First-principles data

Q: What does GGA-PBE give for cubic In (Fm-3m, #225)?
A: The near-Fermi-level density of states (DOS, window half-width ≈ 0.2 eV) is 0.452 states/eV per atom and the Fermi velocity averaged over the Fermi surface is 14.64 10⁵ m/s.

Task: estimate the r²SCAN result for Hf2NbTa2C5 (Imm2) (+1.5% shear strain between [100] and [001]) (remark: doubtful: the k-mesh, or the interpolation on it, may be too coarse).
Answer: near-Fermi-level density of states (DOS, window half-width ≈ 0.2 eV) 0.287 states/eV per atom

Task: estimate the TPSS result for ZrMoSiGe (Pmmm).
Answer: near-Fermi-level density of states (DOS, window half-width ≈ 0.2 eV) 0.554 states/eV per atom and Fermi velocity averaged over the Fermi surface 5.502 10⁵ m/s

Task: estimate the GGA-PBEsol result for Ga2CO (P3m1) (at 2.5 GPa).
Answer: near-Fermi-level density of states (DOS, window half-width ≈ 0.2 eV) 0.130 states/eV per atom

Task: estimate the GGA-PBE result for cubic CdNi3O4 (Pm-3m, #221) ([111] axis strained uniaxially by -0.5%).
Answer: near-Fermi-level density of states (DOS, window half-width ≈ 0.2 eV) 0.223 states/eV per atom

Q: What does GGA-PBE give for orthorhombic Pt4Co2Ge3 (Amm2, #38) ((001) in-plane biaxial strain of +1%, no out-of-plane cell relaxation)?
A: The near-Fermi-level density of states (DOS, window half-width ≈ 0.2 eV) is 0.644 states/eV per atom, the spin polarisation of the electronic states near the Fermi level is -44.51 %, the maximum site-projected spin moment is 0.859 μ_B, the energy difference ΔE with respect to the unstrained lattice is 2.936 meV/atom and the mean in-plane normal stress in the tension-positive convention is 3.366 GPa.

Task: estimate the GGA-PBE result for monoclinic VW2CN2 (Cm, #8).
Answer: near-Fermi-level density of states (DOS, window half-width ≈ 0.2 eV) 0.341 states/eV per atom

Q: What does PW91 give for trigonal Sn5Si3 (P3m1, #156) ((0001) in-plane biaxial strain of +1.5%, no out-of-plane cell relaxation)?
A: The near-Fermi-level density of states (DOS, window half-width ≈ 0.2 eV) is 0.114 states/eV per atom, the energy difference ΔE with respect to the unstrained lattice is 4.002 meV/atom and the mean in-plane normal stress in the tension-positive convention is 1.490 GPa.

Q: What does r²SCAN give for trigonal PtBi2 (P31m, #157)?
A: The near-Fermi-level density of states (DOS, window half-width ≈ 0.2 eV) is 0.378 states/eV per atom.

Q: What does GGA-PBE give for cubic SrZrPt4 (F-43m, #216) ((110)-plane biaxial strain: +1.5%)?
A: The near-Fermi-level density of states (DOS, window half-width ≈ 0.2 eV) is 0.484 states/eV per atom.

Q: What does GGA-PBE give for orthorhombic NbWMoSi6 (Imm2, #44) (pressure: 8 GPa)?
A: The near-Fermi-level density of states (DOS, window half-width ≈ 0.2 eV) is 0.246 states/eV per atom.

Q: What does GGA-PBEsol give for TiNbAlC (P63mc)?
A: The near-Fermi-level density of states (DOS, window half-width ≈ 0.2 eV) is 0.346 states/eV per atom.

Task: estimate the rev-vdW-DF2 result for orthorhombic TiNbMo2 (Imm2, #44) ((001)-plane biaxial strain: +0.8%).
Answer: near-Fermi-level density of states (DOS, window half-width ≈ 0.2 eV) 0.893 states/eV per atom, energy difference ΔE with respect to the unstrained lattice 1.944 meV/atom and mean in-plane normal stress in the tension-positive convention 2.155 GPa

Q: What does SCAN give for trigonal Si4Ge3Sn (P3m1, #156)?
A: The near-Fermi-level density of states (DOS, window half-width ≈ 0.2 eV) is 0.059 states/eV per atom.

Q: What does GGA-PBE give for trigonal RhPt2Ni (P3m1, #156)?
A: The near-Fermi-level density of states (DOS, window half-width ≈ 0.2 eV) is 1.687 states/eV per atom, the Fermi velocity averaged over the Fermi surface is 2.874 10⁵ m/s, the spin polarisation of the electronic states near the Fermi level is -30.79 %, the maximum site-projected spin moment is 0.893 μ_B, the Drude ħω_p (rms average over x, y and z) is 6.418 eV and the in-plane Drude plasma frequency is 6.910 eV.

Task: estimate the WC result for orthorhombic TaReB (Fmmm, #69).
Answer: near-Fermi-level density of states (DOS, window half-width ≈ 0.2 eV) 0.594 states/eV per atom